DFT results

formula  space group  case  theory  remark  surface energy σ [J m-2]
trigonal Bi2S3(0001) surface  P-3m1  -  r2SCAN+rVV10  -  0.14
monoclinic CuTaO3(0 1 0) surface  C2/m  -  r2SCAN+U  -  0.96
tetragonal CaPb4Te5(1 0 0) surface  I4/m  -  r2SCAN+rVV10  -  0.44
Cs2AlRe(CN)6  Fm-3m  (110) surface  r2SCAN+rVV10  -  1.00
tetragonal Rb3Zn4As4I(1 0 4) surface  P4/mmm  -  r²SCAN  -  0.32
tetragonal ZrNb7(1 0 4) surface  P4/mmm  -  r²SCAN  -  2.10
rhombohedral LiVO3(20-25) surface  R-3  -  r2SCAN+rVV10  -  0.72
Ru3IrSb9Te3  R3  (02-21) surface  r²SCAN  may be polar  0.88
ZnAlON  Pca21  (010) surface  r²SCAN  -  1.13
SnGeSe2  P21/c  (001) surface  r2SCAN+rVV10  -  0.39
tetragonal TiFeRuSi(0 0 1) surface  P4/nmm  without spin polarization  r²SCAN  -  3.08
Ag3Au2Sb  P-62m  (11-20) surface  r2SCAN+rVV10  -  0.92
hexagonal LuPtSn(10-11) surface  P-62m  -  r²SCAN  -  1.28
Mg2ZrS3  P-3m1  (10-12) surface  r2SCAN+rVV10  -  0.59
Ba4ZnGa12Ge4P6  I-43m  (211) surface  r²SCAN  may be polar  0.86
orthorhombic Al4AsP3(1 0 0) surface  Amm2  -  r2SCAN+rVV10  -  1.11